Calculated properties

GaIn5Se6 [Cm] ((001) in-plane biaxial strain of +1%) was studied in rev-vdW-DF2, where its strain energy per atom equals 1.277 meV per atom and its direction-averaged in-plane stress σip (positive for tension) equals 0.722 GPa.

InGa3P4 [P3m1] was studied in GFN1-xTB (tight binding), where its average volume per atom equals 23.2 Å^3/atom.

Within DFT (r2SCAN), C3CrNb4Ta [Cm] is found to have a density of states within about 0.2 eV of the Fermi energy of 0.446 states/eV per atom.

Within hybrid DFT (HSE06), AsCu2NaSe4 [P-42m] is found to have a theoretical band gap of 0.00 eV.

Within DFT (r2SCAN), Cs2Rb2SeTe [Aem2] (remark: doubtful) is found to have a direction-averaged hole mass mh (harmonic mean) of 2.703 m₀.

Ag3Sn [P63/mmc] was studied in SCAN (remark: doubtful: it includes the strain energy of another functional's geometry), where its energy difference ΔE with respect to the Pmmn phase equals 7.78 meV per atom.

Within DFT (r2SCAN), CaO6SrVZr [F-43m] is found to have an a-axis lattice constant of 7.941 Å, a density ρ of 4.853 g cm⁻³ and a mean distance to the closest neighbouring atom of 2.104 Å.

Ge2MgO5 [P-1] was studied in MACE-MPA-0 (machine-learned potential) (remark: without LO-TO splitting), where its maximum zone-center phonon frequency (no LO-TO splitting) equals 777 cm⁻¹.

Within hybrid DFT (HSE06), Ag2Br4KRb5 [C2/m] (-1.5% uniaxial deformation along [100]) is found to have an electron band mass of 0.62 m₀.

BiBr6CsSr [P-31c] was studied in PET-MAD-S 1.6 (machine-learned potential), where its formation energy equals -1.78 eV atom⁻¹.

Within SevenNet-l3i5 (machine-learned potential), MgZrAu [P-62m] (remark: without LO-TO splitting) is found to have a maximum zone-center phonon frequency (no LO-TO splitting) of 290 cm⁻¹.

Within DFT-PBEsol, Ag5CrP [P4/mmm] (in the unit cell of CrPd5P) is found to have a net magnetization of 0.61 μB/atom.